gallium zinc aluminum oxide (GaZnAlO₄) (R3m)
functional: PET-MAD-S 1.6 (machine-learned potential)
average volume per atom: 10.3 Å^3/atom